Simulation summary

Calculations on TaNbMo14 (space group Cmmm) with r2SCAN meta-GGA yield a density of states at the Fermi level with spin-orbit coupling of 0.48 per eV per atom.